When PdSbF6 in Fm-3m is calculated with r²SCAN, the ε′(633 nm) is 0.78 and the imaginary relative permittivity (2nk) at 633 nm is 0.49.
We ran r²SCAN+rVV10 on SrCa3Pd in Pmn21 and found that its ε′(633 nm) is -9.1 and its imaginary relative permittivity (2nk) at 633 nm is 5.0.